DFT results

| formula | space group | method | result |
|---|---|---|---|
| Ca2YNi9 | R-3m | r2SCAN + SOC | magnetic anisotropy constant 0.061 MJ/m³; magnetic anisotropy energy 0.0072 meV per magnetic atom |
| tetragonal AuCoSc2 | P4/mmm | r2SCAN + SOC | magnetic anisotropy constant -1.74 MJ/m³; magnetic anisotropy energy -0.76 meV per magnetic atom |
| orthorhombic MnSe3SrZn | Cmcm | r2SCAN + SOC | magnetic anisotropy constant 0.014 MJ/m³; magnetic anisotropy energy 0.013 meV per magnetic atom |
| CoPt6Cu | P4/mmm | r2SCAN + SOC | magnetic anisotropy constant 0.013 MJ/m³; magnetic anisotropy energy 0.0096 meV per magnetic atom |
| Ca2FeO3Br | P4/nmm | r2SCAN + SOC | magnetic anisotropy constant -0.22 MJ/m³; magnetic anisotropy energy -0.15 meV per magnetic atom |
| hexagonal CoIn3Mg3Pd2 | P-62m | r2SCAN + SOC | magnetic anisotropy constant 0.070 MJ/m³; magnetic anisotropy energy 0.072 meV per magnetic atom |
| MnTaS4 | P2/m | r2SCAN + SOC | magnetic anisotropy constant 0.034 MJ/m³; magnetic anisotropy energy 0.025 meV per magnetic atom; magnetic anisotropy field 0.23 T; magnetic hardness parameter 0.55; bound on the energy product 29 kJ/m³ |
| TaMn2Ni9 | P4/mmm | r2SCAN + SOC | magnetic anisotropy constant -0.089 MJ/m³; magnetic anisotropy energy -0.013 meV per magnetic atom |